Within optB88-vdW//rev-vdW-DF2, Al(CH$_{3}$)F$_{2}$ on Al-terminated NiAl(100) (remark: the same calculation in rev-vdW-DF2 missed its lab check on binding energies) is found to have a free energy of adsorption with harmonic vibrational contributions at 200 °C and 10 Pa of -1.29 eV, a free energy of adsorption with harmonic vibrational contributions at 300 °C and 10 Pa of -1.02 eV and a free energy of adsorption with harmonic vibrational contributions at 400 °C and 10 Pa of -0.77 eV. Within optB88-vdW//rev-vdW-DF2, IrF5 adsorbed on Ir(100) (remark: the same calculation in rev-vdW-DF2 missed its lab check on binding energies) is found to have a free energy of adsorption with harmonic vibrational contributions at 200 °C and 10 Pa of -2.73 eV, a free energy of adsorption with harmonic vibrational contributions at 300 °C and 10 Pa of -2.43 eV and a free energy of adsorption with harmonic vibrational contributions at 400 °C and 10 Pa of -2.14 eV. Al(dmap)(CH3)2 adsorbed on Al-terminated Ni2Al3(10-11) (dmap: 1-dimethylamino-2-propoxide) was studied in rev-vdW-DF2 (remark: this method missed its lab check on binding energies), where its free energy of adsorption with harmonic vibrational contributions at 200 °C and 10 Pa equals -0.15 eV, its free energy of adsorption with harmonic vibrational contributions at 300 °C and 10 Pa equals 0.14 eV and its free energy of adsorption with harmonic vibrational contributions at 400 °C and 10 Pa equals 0.43 eV. CH$_{3}$NCH$_{2}$ adsorbed on the Pt (111) facet was studied in optB88-vdW//rev-vdW-DF2 (remark: the same calculation in rev-vdW-DF2 missed its lab check on binding energies), where its free energy of adsorption with harmonic vibrational contributions at 200 °C and 10 Pa equals -0.14 eV, its free energy of adsorption with harmonic vibrational contributions at 300 °C and 10 Pa equals 0.15 eV and its free energy of adsorption with harmonic vibrational contributions at 400 °C and 10 Pa equals 0.43 eV. Al(N(CH3)2)2(dmap) adsorbed on Al/Cu-terminated η2-CuAl(001) (axes b < c < a) (dmap: 1-dimethylamino-2-propoxide) was studied in rev-vdW-DF2 (remark: this method missed its lab check on binding energies), where its free energy of adsorption with harmonic vibrational contributions at 200 °C and 10 Pa equals -1.51 eV, its free energy of adsorption with harmonic vibrational contributions at 300 °C and 10 Pa equals -1.15 eV and its free energy of adsorption with harmonic vibrational contributions at 400 °C and 10 Pa equals -0.79 eV. Within r2SCAN+rVV10//rev-vdW-DF2, CO adsorbed on the Si/Ti-terminated Ti$_{5}$Si$_{3}$(0001) surface (remark: the same calculation in rev-vdW-DF2 missed its lab check on binding energies; run without spin, with rev-vdW-DF2's change with spin added; the program warned about an electronic state) is found to have a free energy of adsorption with harmonic vibrational contributions at 200 °C and 10 Pa of -1.53 eV, a free energy of adsorption with harmonic vibrational contributions at 300 °C and 10 Pa of -1.28 eV and a free energy of adsorption with harmonic vibrational contributions at 400 °C and 10 Pa of -1.04 eV. NH$_{3}$ on a ScSi(010) surface terminated by both Sc and Si atoms (indexed with c < a < b) was studied in rev-vdW-DF2 (remark: this method missed its lab check on binding energies), where its free energy of adsorption with harmonic vibrational contributions at 200 °C and 10 Pa equals 0.02 eV, its free energy of adsorption with harmonic vibrational contributions at 300 °C and 10 Pa equals 0.23 eV and its free energy of adsorption with harmonic vibrational contributions at 400 °C and 10 Pa equals 0.42 eV. Within optB88-vdW//rev-vdW-DF2, CF4 adsorbed on Rh(100) (remark: the same calculation in rev-vdW-DF2 missed its lab check on binding energies) is found to have a free energy of adsorption with harmonic vibrational contributions at 200 °C and 10 Pa of 0.82 eV, a free energy of adsorption with harmonic vibrational contributions at 300 °C and 10 Pa of 1.02 eV and a free energy of adsorption with harmonic vibrational contributions at 400 °C and 10 Pa of 1.22 eV. Within RPBE//rev-vdW-DF2, adsorbed Ta(CH$_{3}$O)$_{5}$ on ε-TaN(10$\bar{1}$1) (N termination) (remark: the same calculation in rev-vdW-DF2 missed its lab check on binding energies; some starts fell apart, so it may be short-lived) is found to have a free energy of adsorption with harmonic vibrational contributions at 200 °C and 10 Pa of -0.23 eV, a free energy of adsorption with harmonic vibrational contributions at 300 °C and 10 Pa of 0.15 eV and a free energy of adsorption with harmonic vibrational contributions at 400 °C and 10 Pa of 0.52 eV. Within RPBE//rev-vdW-DF2, C2H2 adsorbed on Al/Cu-terminated θ-CuAl2(101) (remark: the same calculation in rev-vdW-DF2 missed its lab check on binding energies) is found to have a free energy of adsorption with harmonic vibrational contributions at 200 °C and 10 Pa of -0.19 eV, a free energy of adsorption with harmonic vibrational contributions at 300 °C and 10 Pa of 0.07 eV and a free energy of adsorption with harmonic vibrational contributions at 400 °C and 10 Pa of 0.32 eV. PF$_{3}$* on NiSi(010) (Ni/Si termination, cell with b < a < c) was studied in RPBE//rev-vdW-DF2 (remark: the same calculation in rev-vdW-DF2 missed its lab check on binding energies), where its free energy of adsorption with harmonic vibrational contributions at 200 °C and 10 Pa equals 0.76 eV, its free energy of adsorption with harmonic vibrational contributions at 300 °C and 10 Pa equals 1.01 eV and its free energy of adsorption with harmonic vibrational contributions at 400 °C and 10 Pa equals 1.25 eV. adsorbed cyclo[CH(SiI$_{3}$)CHCHCHCH] on Si-terminated ZrSi$_{2}$(021) (lattice setting c < a < b) was studied in rev-vdW-DF2 (remark: this method missed its lab check on binding energies), where its free energy of adsorption with harmonic vibrational contributions at 200 °C and 10 Pa equals -0.14 eV, its free energy of adsorption with harmonic vibrational contributions at 300 °C and 10 Pa equals 0.19 eV and its free energy of adsorption with harmonic vibrational contributions at 400 °C and 10 Pa equals 0.51 eV. Al(C$_{2}$H$_{5}$)$_{2}$Cl adsorbed on the Al/Sc-terminated Al$_{3}$Sc(111) surface was studied in RPBE//rev-vdW-DF2 (remark: the same calculation in rev-vdW-DF2 missed its lab check on binding energies), where its free energy of adsorption with harmonic vibrational contributions at 200 °C and 10 Pa equals 0.80 eV, its free energy of adsorption with harmonic vibrational contributions at 300 °C and 10 Pa equals 1.07 eV and its free energy of adsorption with harmonic vibrational contributions at 400 °C and 10 Pa equals 1.34 eV. Within r2SCAN+rVV10//rev-vdW-DF2, Ru(Me-amd)2(CO)2 adsorbed on Al/Ru-terminated RuAl(110) (Me-amd: N,N'-dimethylacetamidinate) (remark: the same calculation in rev-vdW-DF2 missed its lab check on binding energies; some starts fell apart, so it may be short-lived; the slab's lower magnetic state isn't used) is found to have a free energy of adsorption with harmonic vibrational contributions at 200 °C and 10 Pa of -2.81 eV, a free energy of adsorption with harmonic vibrational contributions at 300 °C and 10 Pa of -2.37 eV and a free energy of adsorption with harmonic vibrational contributions at 400 °C and 10 Pa of -1.93 eV. Within rev-vdW-DF2, SiCl3I adsorbed on Co/Si-terminated CoSi2(110) (remark: this method missed its lab check on binding energies) is found to have a free energy of adsorption with harmonic vibrational contributions at 200 °C and 10 Pa of 0.58 eV, a free energy of adsorption with harmonic vibrational contributions at 300 °C and 10 Pa of 0.83 eV and a free energy of adsorption with harmonic vibrational contributions at 400 °C and 10 Pa of 1.08 eV. CH$_{3}$I adsorbed on the (131) surface of C54-phase TiSi$_{2}$ with mixed Si/Ti termination (lattice parameters a < b < c) was studied in rev-vdW-DF2 (remark: this method missed its lab check on binding energies), where its free energy of adsorption with harmonic vibrational contributions at 200 °C and 10 Pa equals 0.04 eV, its free energy of adsorption with harmonic vibrational contributions at 300 °C and 10 Pa equals 0.26 eV and its free energy of adsorption with harmonic vibrational contributions at 400 °C and 10 Pa equals 0.48 eV.